Computed values

With r2SCAN, we obtain for Si on Al's site next to a vacancy of O in θ-Al2O3 (C2/m) (in its lowest form at each charge) (remark: not checked against measurements) a lowest principal value of the elastic dipole tensor for q = -1, E_F = E_VBM (positive = expansive) of -9.8 eV, a middle of the three eigenvalues of the elastic dipole P, charge state q = -1, Fermi level pinned at the VBM, P > 0 for expansion of 0.6 eV and a largest elastic dipole eigenvalue at charge -1, Fermi energy at the valence-band maximum (positive if the lattice expands) of 8.9 eV.
With PBEsol, we obtain for interstitial manganese in monoclinic hafnium oxide (P21/c) (in the lowest form on its migration path) (remark: the supercell may bias an open shell's anisotropy; not checked against measurements) a lowest principal value of the elastic dipole tensor for q = +2, E_F = E_VBM (positive = expansive) of 3.1 eV, a middle of the three eigenvalues of the elastic dipole P, charge state q = +2, Fermi level pinned at the VBM, P > 0 for expansion of 7.9 eV and a largest elastic dipole eigenvalue at charge +2, Fermi energy at the valence-band maximum (positive if the lattice expands) of 13.5 eV.
With r2SCAN, we obtain for fluorine substituting for oxygen in hexagonal lanthanum oxide (P-3m1) (in its lowest form at each charge) (remark: unreliable, as a carrier is only weakly bound; not checked against measurements) a lowest principal value of the elastic dipole tensor for q = -1, E_F = E_VBM (positive = expansive) of 1.8 eV, a middle of the three eigenvalues of the elastic dipole P, charge state q = -1, Fermi level pinned at the VBM, P > 0 for expansion of 7.9 eV and a largest elastic dipole eigenvalue at charge -1, Fermi energy at the valence-band maximum (positive if the lattice expands) of 8.2 eV.
With r2SCAN, we obtain for the vacancy-arsenic pair (Va_{C}–As_{Si}) in 4H-silicon carbide (in its lowest form at each charge) (remark: not checked against measurements) a P_min (q = 0), lowest principal value of the elastic dipole tensor P_ij (P > 0 for expansion) of -11.6 eV, an intermediate eigenvalue of the elastic dipole tensor in charge state 0 (positive for lattice expansion) of 4.8 eV and a maximum eigenvalue of the elastic dipole tensor P_ij for q = 0 (positive = expansive) of 13.6 eV.
Calculations on manganese substituting for titanium in anatase titanium dioxide (I41/amd) (in its lowest form at each charge) with DD-r2SCAN (remark: the supercell may bias an open shell's anisotropy; not checked against measurements) yield a lowest principal value of the elastic dipole tensor for q = -1, E_F = E_VBM (positive = expansive) of -1.0 eV, a middle of the three eigenvalues of the elastic dipole P, charge state q = -1, Fermi level pinned at the VBM, P > 0 for expansion of 6.0 eV and a largest elastic dipole eigenvalue at charge -1, Fermi energy at the valence-band maximum (positive if the lattice expands) of 6.0 eV.
With DD-r2SCAN, we obtain for the hydrogen-vacancy pair (H_{i}–Va_{Sn}) in rutile tin dioxide (P42/mnm) (in its lowest form at each charge) (remark: the supercell may bias an open shell's anisotropy; not checked against measurements) a lowest principal value of the elastic dipole tensor for q = -2, E_F = E_VBM (positive = expansive) of 1.8 eV, a middle of the three eigenvalues of the elastic dipole P, charge state q = -2, Fermi level pinned at the VBM, P > 0 for expansion of 6.7 eV and a largest elastic dipole eigenvalue at charge -2, Fermi energy at the valence-band maximum (positive if the lattice expands) of 16.0 eV.
Calculations on the fluorine-tungsten pair (F_{i}–W_{In}) in IGZO (InGaZnO4) (P2/m) (with its cations ordered, in its lowest form at each charge) with HSE06 (remark: not checked against measurements) yield a lowest principal value of the elastic dipole tensor for q = +2, E_F = E_VBM (positive = expansive) of 4.8 eV, a middle of the three eigenvalues of the elastic dipole P, charge state q = +2, Fermi level pinned at the VBM, P > 0 for expansion of 9.4 eV and a largest elastic dipole eigenvalue at charge +2, Fermi energy at the valence-band maximum (positive if the lattice expands) of 18.1 eV.
Calculations on In on Ga's site in wurtzite GaN (P63mc) (in its lowest form at each charge) with DD-r2SCAN (remark: not checked against measurements) yield a P_min (q = 0), lowest principal value of the elastic dipole tensor P_ij (P > 0 for expansion) of 9.2 eV, an intermediate eigenvalue of the elastic dipole tensor in charge state 0 (positive for lattice expansion) of 9.6 eV and a maximum eigenvalue of the elastic dipole tensor P_ij for q = 0 (positive = expansive) of 9.6 eV.
Calculations on interstitial H in diamond cubic Si (Fd-3m) (in its lowest form at each charge) with DD-r2SCAN yield a lowest principal value of the elastic dipole tensor for q = -1, E_F = E_VBM (positive = expansive) of -1.1 eV, a middle of the three eigenvalues of the elastic dipole P, charge state q = -1, Fermi level pinned at the VBM, P > 0 for expansion of 1.0 eV and a largest elastic dipole eigenvalue at charge -1, Fermi energy at the valence-band maximum (positive if the lattice expands) of 1.0 eV.
With DD-r2SCAN, we obtain for interstitial C in monoclinic ZrO2 (P21/c) (in the lowest form on its migration path) (remark: not checked against measurements) a lowest principal value of the elastic dipole tensor for q = -2, E_F = E_VBM (positive = expansive) of 7.4 eV, a middle of the three eigenvalues of the elastic dipole P, charge state q = -2, Fermi level pinned at the VBM, P > 0 for expansion of 12.4 eV and a largest elastic dipole eigenvalue at charge -2, Fermi energy at the valence-band maximum (positive if the lattice expands) of 21.0 eV.
Calculations on B on Al's site next to a vacancy of N in wurtzite AlN (P63mc) (in its lowest form at each charge) with HSE06 (remark: not checked against measurements) yield a P_min (q = 0), lowest principal value of the elastic dipole tensor P_ij (P > 0 for expansion) of -17.2 eV, an intermediate eigenvalue of the elastic dipole tensor in charge state 0 (positive for lattice expansion) of -16.2 eV and a maximum eigenvalue of the elastic dipole tensor P_ij for q = 0 (positive = expansive) of -0.9 eV.
Calculations on the vacancy-zinc pair (Va_{Ir}–Zn_{Ir}) in face-centered cubic iridium (in the lowest form on its migration path) with PBEsol (remark: this method missed its lab check) yield a lowest eigenvalue of the elastic dipole tensor (positive for lattice expansion) of -13.6 eV, a P_2, elastic dipole tensor eigenvalue with P_1 ≤ P_2 ≤ P_3 (positive for expansion) of -13.6 eV and a maximum eigenvalue of the elastic dipole tensor P_ij (positive = expansive) of -12.0 eV.
Calculations on the oxygen-hydrogen pair (O_{i}–H_{i}) in bixbyite indium oxide (in its lowest form at each charge) with HSE06 (remark: not checked against measurements) yield a lowest principal value of the elastic dipole tensor for q = -1, E_F = E_VBM (positive = expansive) of 8.1 eV, a middle of the three eigenvalues of the elastic dipole P, charge state q = -1, Fermi level pinned at the VBM, P > 0 for expansion of 15.3 eV and a largest elastic dipole eigenvalue at charge -1, Fermi energy at the valence-band maximum (positive if the lattice expands) of 15.3 eV.
Calculations on interstitial oxygen in monoclinic gallium oxide (in its lowest form at each charge) with HSE06 (remark: not checked against measurements) yield a lowest principal value of the elastic dipole tensor for q = -2, E_F = E_VBM (positive = expansive) of -2.6 eV, a middle of the three eigenvalues of the elastic dipole P, charge state q = -2, Fermi level pinned at the VBM, P > 0 for expansion of 16.8 eV and a largest elastic dipole eigenvalue at charge -2, Fermi energy at the valence-band maximum (positive if the lattice expands) of 24.0 eV.
With HSE06, we obtain for interstitial Pd in β-Si3N4 (P63/m) (in the lowest form on its migration path) (remark: not checked against measurements) a P_min (q = 0), lowest principal value of the elastic dipole tensor P_ij (P > 0 for expansion) of 4.4 eV, an intermediate eigenvalue of the elastic dipole tensor in charge state 0 (positive for lattice expansion) of 4.4 eV and a maximum eigenvalue of the elastic dipole tensor P_ij for q = 0 (positive = expansive) of 5.5 eV.
With PBEsol, we obtain for a defect pair of a single vacancy and substitutional vanadium in fcc copper (in the lowest form on its migration path) (remark: this method missed its lab check) a lowest eigenvalue of the elastic dipole tensor (positive for lattice expansion) of -1.4 eV, a P_2, elastic dipole tensor eigenvalue with P_1 ≤ P_2 ≤ P_3 (positive for expansion) of -1.4 eV and a maximum eigenvalue of the elastic dipole tensor P_ij (positive = expansive) of -0.9 eV.
With HSE06, we obtain for the vacancy-vacancy pair (Va_{Zn}–Va_{O}) in zincite (zinc oxide) (in its lowest form at each charge) (remark: not checked against measurements) a P_min (q = 0), lowest principal value of the elastic dipole tensor P_ij (P > 0 for expansion) of 7.1 eV, an intermediate eigenvalue of the elastic dipole tensor in charge state 0 (positive for lattice expansion) of 8.2 eV and a maximum eigenvalue of the elastic dipole tensor P_ij for q = 0 (positive = expansive) of 8.3 eV.
With r2SCAN, we obtain for interstitial iron in α-quartz silica (in the lowest form on its migration path) (remark: the supercell may bias an open shell's anisotropy; not checked against measurements) a lowest principal value of the elastic dipole tensor for q = +2, E_F = E_VBM (positive = expansive) of -1.2 eV, a middle of the three eigenvalues of the elastic dipole P, charge state q = +2, Fermi level pinned at the VBM, P > 0 for expansion of -0.5 eV and a largest elastic dipole eigenvalue at charge +2, Fermi energy at the valence-band maximum (positive if the lattice expands) of 4.7 eV.
With HSE06, we obtain for interstitial boron in carbon (C) (Fd-3m) (in the lowest form on its migration path) (remark: a rival form or path lies close; the same calculation in r2SCAN missed its lab check) a lowest principal value of the elastic dipole tensor for q = +1, E_F = E_VBM (positive = expansive) of 14.7 eV, a middle of the three eigenvalues of the elastic dipole P, charge state q = +1, Fermi level pinned at the VBM, P > 0 for expansion of 24.8 eV and a largest elastic dipole eigenvalue at charge +1, Fermi energy at the valence-band maximum (positive if the lattice expands) of 57.7 eV.
With r2SCAN, we obtain for the vacancy-carbon pair (Va_{As}–C_{As}) in ZB gallium arsenide (in its lowest form at each charge) a lowest principal value of the elastic dipole tensor for q = +2, E_F = E_VBM (positive = expansive) of -4.1 eV, a middle of the three eigenvalues of the elastic dipole P, charge state q = +2, Fermi level pinned at the VBM, P > 0 for expansion of -3.4 eV and a largest elastic dipole eigenvalue at charge +2, Fermi energy at the valence-band maximum (positive if the lattice expands) of 0.4 eV.
With HSE06, we obtain for a nitrogen-on-boron antisite defect in boron nitride (BN) (F-43m) (in its lowest form at each charge) (remark: not checked against measurements) a lowest principal value of the elastic dipole tensor for q = +1, E_F = E_VBM (positive = expansive) of -4.1 eV, a middle of the three eigenvalues of the elastic dipole P, charge state q = +1, Fermi level pinned at the VBM, P > 0 for expansion of -4.1 eV and a largest elastic dipole eigenvalue at charge +1, Fermi energy at the valence-band maximum (positive if the lattice expands) of 18.4 eV.
With r2SCAN, we obtain for interstitial boron in hexagonal close-packed ruthenium (in the lowest form on its migration path) (remark: the same calculation in PBEsol missed its lab check) a lowest eigenvalue of the elastic dipole tensor (positive for lattice expansion) of 17.8 eV, a P_2, elastic dipole tensor eigenvalue with P_1 ≤ P_2 ≤ P_3 (positive for expansion) of 17.8 eV and a maximum eigenvalue of the elastic dipole tensor P_ij (positive = expansive) of 19.8 eV.
Calculations on the hydrogen-silicon pair (H_{i}–Si_{Hf}) in ordered Hf0.5Zr0.5O2 (Pc) (an ordered alloy, in its lowest form at each charge) with HSE06 (remark: not checked against measurements) yield a lowest principal value of the elastic dipole tensor for q = +1, E_F = E_VBM (positive = expansive) of -12.7 eV, a middle of the three eigenvalues of the elastic dipole P, charge state q = +1, Fermi level pinned at the VBM, P > 0 for expansion of -3.7 eV and a largest elastic dipole eigenvalue at charge +1, Fermi energy at the valence-band maximum (positive if the lattice expands) of 10.0 eV.